DFT results

the bond-breaking step HCOOH* → CHOH* + oxygen adatom on ruthenium (101̄5) with a preadsorbed CO density of 8.9 nm⁻² (in-plane cell area 1.35 nm²) was studied in rev-vdW-DF2 (remark: this method missed its lab check on clean surfaces' barriers; the barrier may be too high, as the path starts above the reactants' lowest state; the layer rearranges into a higher form than its reference, and a lower one may exist; the search may have missed a lower arrangement of the layer), where its energy of the transition state relative to the gas-phase reactant equals 0.37 eV and its energy of the transition state less that on the clean surface, both relative to the gas equals 0.92 eV.

Within rev-vdW-DF2, the bond-breaking step H₂O* → OH* + hydrogen adatom on molybdenum (321) with a preadsorbed (CH₃)₃CN density of 3.0 nm⁻² (in-plane cell area 1.67 nm²) (remark: this method missed its lab check on clean surfaces' barriers; the layer has a lower arrangement that the search missed; counts from the reactant's rearranged layer; the top may be too high, as its layer is in a higher form than the reactant's; the search may have missed a lower arrangement of the layer; any barrier to entering the layer is left out) is found to have an energy of the transition state relative to the gas-phase reactant of -0.39 eV.

the reaction Ir(acac)3* → Ir(acac)2* + acac* on Ir(111) precovered with 3.7 CH3 per nm² (1.61 nm² cell, acac: acetylacetonate) was studied in rev-vdW-DF2 (remark: this method missed its lab check on clean surfaces' barriers; any barrier to entering the layer is left out; DFT didn't follow the whole path), where its energy of the transition state relative to the gas-phase reactant equals -0.06 eV.